{"formula": "ZrO2 in the amorphous state", "case": "one N2 molecule", "xc": "r2SCAN on r2SCAN+rVV10 geometries", "remark": "not checked against measurements; a learned potential made the glass; for the intact gas, which may also react with the glass", "E_sol (most stable site, vs. free gas, < 0 if bound, median of 5 cells) [eV]": 1.46}
{"formula": "low-density amorphous SiO2", "case": "one N2 molecule", "xc": "rev-vdW-DF2 on r2SCAN+rVV10 geometries", "remark": "not checked against measurements; the glass is a bond-switching model", "E_sol (most stable site, vs. free gas, < 0 if bound, median of 5 cells) [eV]": -0.25}
{"formula": "Si4O5N2 in the amorphous state", "case": "one NO molecule", "xc": "r2SCAN+rVV10", "remark": "not checked against measurements; a learned potential made the glass; the search can miss sites where the gas takes an electron or reacts; in some cells a structure isn't fully relaxed", "E_sol (most stable site, vs. free gas, < 0 if bound, median of 5 cells) [eV]": -0.34, "ΔE_sol with ZPE (most stable site, relative to the free gas, < 0 if bound, median of 5 cells) [eV]": -0.29}
{"formula": "Si36F8O68 model of FSG (SiOF) containing 7 atom % F", "case": "one H2 molecule", "xc": "rev-vdW-DF2 on r2SCAN+rVV10 geometries", "remark": "not checked against measurements; the glass is a bond-switching model", "E_sol (most stable site, vs. free gas, < 0 if bound, median of 5 cells) [eV]": -0.13}